{"compound": "free pair of neutral oxygen and silver atoms", "system": "lowest-energy state found, zero impact parameter, as a function of c.m. collision energy", "method": "scalar-relativistic ωB97M-V", "remark": "not checked against measurements", "turning-point distance for a collision energy of 1 eV [angstrom]": 1.542, "turning-point distance for a collision energy of 3 eV [angstrom]": 1.458, "turning-point distance for a collision energy of 10 eV [angstrom]": 1.296, "turning-point distance for a collision energy of 30 eV [angstrom]": 1.102, "turning-point distance for a collision energy of 100 eV [angstrom]": 0.862, "turning-point distance for a collision energy of 300 eV [angstrom]": 0.655}
{"compound": "substrate-free HfO₂ film 6 cation layers thick, cut parallel to the (100) plane of the non-polar Pbcn crystal", "system": "planes indexed in a 4.9 × 5.7 × 5.2 Å lattice, strained by -1.5% along both in-plane axes, bare surfaces", "method": "r2SCAN+rVV10", "remark": "not checked against measurements", "⟨dM–O⟩ for surface μ_2-O [angstrom]": 1.96, "average net atomic charge (Bader) of surface oxygen with 2 cation neighbors [e]": -1.23}
{"compound": "low-density amorphous structure of InGaZnO₄ at 5.53 grams per cubic centimetre", "system": "O atom (neighbours Ga at 1.98 Å (which has 5 O), Zn at 2.03 Å (4 O), Zn at 2.07 Å (4 O), In at 2.17 Å (6 O); 2.48 Å from the defect) at interstitial H (charge 0; as H on metal; nearest metals Zn at 1.7 Å, Zn at 1.7 Å, Ga at 3.0 Å, Zn at 3.3 Å and In at 3.4 Å)", "method": "LAK on r2SCAN geometries", "remark": "a learned potential made the glass; the structure isn't a minimum in HSE06; this form is never the stable one in HSE06", "¹⁷O a_iso [MHz]": -41.5, "smallest-magnitude principal value of the ¹⁷O hyperfine tensor [MHz]": -24.3, "¹⁷O hyperfine tensor eigenvalue of second-largest magnitude [MHz]": -24.8, "¹⁷O hyperfine coupling Azz (largest-magnitude principal value) [MHz]": -75.3}
{"compound": "SiC (silicon carbide)", "space_group": "P6₃mc", "system": "4H polytype, pure shear stress on the (0001) plane in the [21̄1̄0] direction", "method": "DFT (r2SCAN)", "shortest interatomic distance d(Si–C) at the highest stress for pairs that were neighbours before straining [angstrom]": 1.81, "max. Si-C interatomic distance at max. stress (zero-strain neighbor list) [angstrom]": 2.00}